First-principles data

Compound; Symmetry; Case; observed; Theory; Remark; Result
ZrTa2AlC2; P63/mmc; -; -; PET-OMAD-S (machine-learned potential); -; lowest zone-center optical phonon frequency (negative if imaginary) 52.64 cm⁻¹
tetragonal VIr2Rh; P4/mmm, No. 123; -; -; HSE; -; lowest zone-center optical phonon frequency (negative if imaginary) 104.5 cm⁻¹
cubic FrCsPb2F6; Fm-3m, No. 225; -1.6% isotropic strain within the (111) plane; -; r²SCAN; -; lowest zone-center optical phonon frequency (negative if imaginary) -79.57 cm⁻¹
SiO2; I-42d; +3% uniaxial strain along [110]; "unstrained SiO2 (amorphous): electronic permittivity = 2.25; unstrained SiO2 (quartz, P3121): refractive index = 1.553 (at 589.3 nm, 293 K)"; r²SCAN; -; "lowest zone-center optical phonon frequency (negative if imaginary) 120.9 cm⁻¹; direction-averaged optical dielectric constant 2.118; long-wavelength refractive index n∞ averaged over polarisation directions 1.455"
Ba3Mg2Cu2As4; P-3m1; -; -; PET-MAD-S 1.6 (machine-learned potential); -; lowest zone-center optical phonon frequency (negative if imaginary) 47.95 cm⁻¹
tetragonal NaLaVO4; P4/nmm, No. 129; -; -; PET-OMat-S (machine-learned potential); not the ground state; lowest zone-center optical phonon frequency (negative if imaginary) 61.42 cm⁻¹
tetragonal PdAuAgIn; I-4m2, No. 119; -1.2% isotropic strain within the (100) plane; -; SevenNet-0 (machine-learned potential); -; lowest zone-center optical phonon frequency (negative if imaginary) 72.09 cm⁻¹
trigonal TaV2SiC4; P3m1, No. 156; +1% isotropic strain within the (10-10) plane; -; r²SCAN; -; lowest zone-center optical phonon frequency (negative if imaginary) 78.61 cm⁻¹
Cs2Pd2PtSe4; Fmmm; -0.75% biaxial strain in the (010) plane; -; r²SCAN; -; "lowest zone-center optical phonon frequency (negative if imaginary) 45.38 cm⁻¹; direction-averaged optical dielectric constant 6.481; long-wavelength refractive index n∞ averaged over polarisation directions 2.546"
Fe2CrCSn; P4/mmm; +3% uniaxial strain along [001]; -; HSE; doubtful; lowest zone-center optical phonon frequency (negative if imaginary) 109.4 cm⁻¹
tetragonal Fe2NiRu5; I4/mmm, No. 139; -; -; r²SCAN; -; lowest zone-center optical phonon frequency (negative if imaginary) 97.91 cm⁻¹
rhombohedral In2Al3N3P2; R3m, No. 160; -; -; PET-OMAD-S (machine-learned potential); -; lowest zone-center optical phonon frequency (negative if imaginary) 45.27 cm⁻¹
monoclinic Sc2InGaN4; P2/m, No. 10; -; -; r²SCAN; -; lowest zone-center optical phonon frequency (negative if imaginary) 85.34 cm⁻¹
trigonal Si5C; P3m1, No. 156; +1.6% isotropic strain within the (0001) plane; -; GGA-PBEsol; -; lowest zone-center optical phonon frequency (negative if imaginary) 96.16 cm⁻¹
orthorhombic K2PtSe2; Immm, No. 71; [100]–[010] shear strain: +1.5%; -; GGA-PBEsol; -; "lowest zone-center optical phonon frequency (negative if imaginary) 63.70 cm⁻¹; direction-averaged optical dielectric constant 6.256; long-wavelength refractive index n∞ averaged over polarisation directions 2.501"
orthorhombic ordered Sr0.5Ca0.5Br2; Cmmm, No. 65; at the lattice parameters of SrCaCl4; -; r²SCAN; -; "lowest zone-center optical phonon frequency (negative if imaginary) -49.27 cm⁻¹; direction-averaged optical dielectric constant 3.120; long-wavelength refractive index n∞ averaged over polarisation directions 1.766"